| Formula | Symmetry | Theory | Result |
|---|---|---|---|
| Bi3O2Se3 | I4/mmm, No. 139 | GW (G0W0 from r2SCAN) | theoretical bandgap energy 1.03 eV |
| Ca2Ag2Zn | P4/mbm | DFT-r2SCAN | absorption cross section per particle volume (C_abs/V) for a small sphere immersed in water, 400 to 700 nm 35 μm²/μm³; absorption cross section per particle volume (C_abs/V) for a small sphere immersed in water, 700 to 1350 nm 4.0 μm²/μm³ |